DFT results

- OH-terminated a-WO3 (4.1 OH/nm²) as a model for tungsten native oxide, reaction C6H11O* + H2 → C6H12O + H* at a full inhibitor layer of 3-hexyne (bound by hexyne + H* → C6H11*; 2.7 per nm²), 1.46 nm² cell: r2SCAN+rVV10 (remark: one patch of a glass that a learned potential made) H-W distance of the bond formed in the reaction, in the product geometry 1.73 Å